First-principles data

According to DFT-r2SCAN, an O atom (bonded to 3 In; 2.89 Å from the defect) at interstitial H (charge +1; as a hydroxyl; nearest metals Ga at 2.4 Å, Ga at 2.6 Å, In at 2.7 Å, In at 2.8 Å and Ga at 2.9 Å) in a-InGaZnO₄ (cooling rate 270 K/ps) (remark: not checked against measurements; a learned potential made the glass; without the cell's charged background, about 0.2 eV higher per unit of positive charge; with the core hole its sign may differ) has an initial-state O 1s binding-energy shift (relative to its element's mean in the defect-free film) of -0.38 eV and an initial-state O 1s binding-energy shift (relative to the same atom without the defect) of 0.22 eV.